{"formula": "AgGa₅S₈", "sg": "P4̄2m, no. 111", "xc": "HSE", "computed smallest valence-to-conduction band separation at the same k-point [eV]": 2.58}